Simulation summary

AM05 gives copper germanium sulfide (Cu2GeS3) (Cm) (Imm2 ordered phase) a DOS within ~0.4 eV of E_F of 0.141 states/eV per atom.

HSE06 gives AlNiCoSi2 (P2/c) a DOS within ~0.4 eV of E_F of 0.153 states/eV per atom.